crystal, symmetry, case, functional, lowest optical phonon at the zone centre (negative if imaginary) [cm⁻¹], mean lattice thermal conductivity at 300 K [W/(m K)], lattice thermal conductivity across the c axis at 300 K [W/(m K)], lattice thermal conductivity along the c axis at 300 K [W/(m K)], mean lattice thermal conductivity at 300 K with a single isotope of each element [W/(m K)]
GaBAs2, P-4m2, "biaxial ε∥ = +2%, (001) plane", DFT (PBEsol), 107.4, 44.15, 48.79, 34.87, 46.55